Simulation summary

DFT-r2SCAN predicts that a Zn atom (bonded to 4 O; 2.41 Å from the defect) at an O vacancy holding two H (charge 0; as two H on metals; the missing O was bonded to 1 In, 1 Ga and 1 Zn; nearest metals Ga at 1.9 Å, Zn at 2.3 Å, In at 2.5 Å, Ga at 2.8 Å and Ga at 3.1 Å) in InGaZnO4 with an amorphous structure (remark: such values missed their lab check; a learned potential made the glass; includes a lasting rearrangement of the glass) has a QCC C_Q for Zn-67 of -23.1 MHz and an electric field gradient asymmetry parameter of 0.58.